{"compound": "YTaIr2Al", "space_group": "I-4m2, #119", "method": "DFT-r2SCAN", "electrons per atom (filled shells, Al 3p)": 2.3, "band centre from the Fermi level (filled shells, Al 3p) [eV]": -3.60}
{"compound": "Hf2ZrNiPd3As4", "space_group": "Pm, #6", "method": "DFT-r2SCAN", "electrons per atom (filled shells, Pd 4d)": 9.2, "band centre from the Fermi level (filled shells, Pd 4d) [eV]": -3.91, "electrons per atom (filled shells, As 4s)": 1.5, "band centre from the Fermi level (filled shells, As 4s) [eV]": -12.17, "electrons per atom (filled shells, As 4p)": 3.7, "band centre from the Fermi level (filled shells, As 4p) [eV]": -4.28}
{"compound": "Sb2Te2O7", "space_group": "C2/m, #12", "method": "r2SCAN+rVV10", "electrons per atom (filled shells, Te 5p)": 1.9, "band centre from the valence band top (filled shells, Te 5p) [eV]": -4.98, "electrons per atom (filled shells, O 2p)": 5.0, "band centre from the valence band top (filled shells, O 2p) [eV]": -3.44}
{"compound": "La2NiCuZn4", "space_group": "Amm2, #38", "method": "DFT-r2SCAN", "electrons per atom (filled shells, La 5d)": 2.9, "band centre from the Fermi level (filled shells, La 5d) [eV]": -2.41, "electrons per atom (filled shells, La 4f)": 0.2, "band centre from the Fermi level (filled shells, La 4f) [eV]": -1.53, "electrons per atom (filled shells, Ni 3d)": 9.0, "band centre from the Fermi level (filled shells, Ni 3d) [eV]": -1.87}